AlP (F-43m), perfect 60° dislocation, Burgers vector 1/2⟨110⟩, line along ⟨110⟩, glide plane (111), core structure: glide set, with a 5/7 ring and a single period, dipole array with cores 19 Å apart / DFT-r2SCAN (remark: not checked against measurements) / shortest Al-P bond (at the P core) 2.30 Å / longest Al-P bond (at the P core) 2.50 Å / P-P bond length (at the P core) 2.20 Å